First-principles data

RPBE ΔSCF on r2SCAN+rVV10 geometries run on pristine Cu(111), Ge atom (bonded to 4 O, and to Cu of the surface) of intact adsorbed Ge(OMe)4, coverage = 1.14/nm2 (remark: not checked against measurements; a 3p hole stands in for the 3d one; at best metastable, as a reacted form is lower) finished: core-level Ge 3d5/2 binding-energy shift (relative to Ge bonded to 4 O in gaseous Ge(OMe)4, after adding the adsorbate-free surface's work function) = -2.87 eV
PBEsol ΔSCF on r2SCAN+rVV10 geometries run on hydroxylated monoclinic HfO2(-111), with 2.3 terminal OH and 2.3 bridging OH per nm², Ge atom (bonded to 4 Cl, and to 2 O of the surface) of intact adsorbed GeCl4, coverage 0.76 per nm² (remark: not checked against measurements; a 3p hole stands in for the 3d one; at best metastable, as a reacted form is lower) finished: shift in Ge 3d5/2 core ionisation energy relative to germanium attached to 4 Cl in GeCl4 gas = -2.59 eV